Simulation summary

hexagonal S1 Zn1 (P63mc, hexagonal) (-2% isotropic strain within the (0001) plane) was studied in PET-OMat-S (machine-learned potential), where its energy relative to the unstrained cell equals 7.673 meV/atom and its mean in-plane stress, positive in tension equals -3.112 GPa.